First-principles data

L12 Ir3Zr (space group No. 221) by PBE -> lowest optical phonon frequency at Γ (imaginary shown as negative) 134.2 cm⁻¹
HfZrO4 (space group P21/m), on the lattice of HfTiO4 by r²SCAN -> static εr 7.0 [observed: Hf0.5Zr0.5O2 (alloy): static permittivity = 61 (10 nm film, 1 kHz, zero bias, oxygen-deficient (0.1 s ozone dose), mixed orthorhombic/tetragonal, small-signal capacitance)]
ZnGeN2 (space group P3m1), on the lattice of ZnSiN2 by MACE-MPA-0 (machine-learned potential) -> lowest optical phonon frequency at Γ (imaginary shown as negative) 109.6 cm⁻¹
HgCdSSe (space group No. 156) by r²SCAN (remark: doubtful: the gap is so narrow that the bands may be inverted) -> effective mass of electrons 0.03 m0
skutterudite RhSb3 by PET-OMAD-S (machine-learned potential) -> G_Hill 51.06 GPa, Young's modulus E in the Hill approximation 128.6 GPa, C11 176.6 GPa, C12 45.13 GPa, C44 43.08 GPa, Poisson's ratio from the Hill-averaged bulk and shear moduli 0.259
V2CuAuTe4 (space group No. 187), P = 15 GPa by PBE -> density of states N(E) averaged over approximately EF ± 0.2 eV 0.457 states/eV per atom
SnSiO4 (space group No. 65), (001) biaxial strain, ε = +1% by PBEsol -> volume per atom 10.1 Å3/atom
ZrSSe (space group No. 186), in the unit cell of MoSSe by PBE+D3(BJ) -> computed Eg 0.00 eV [observed: ZrSSe (P-3m1): band gap = 1.46 eV (single crystal, n-type, approximate)]